First-principles data

amorphous SiO2 surface with 2.1 trimethylsiloxy and 2.1 OH groups per nm², band of the antisymmetric Si-O stretch of OH bonded to Si (mixed with the motion of the slab's own bonds; one mode per cell), 1.5 nm² cell by rev-vdW-DF2 (remark: one small patch, and a learned potential made the glass) → average bond length for the stretching mode 1.613 Å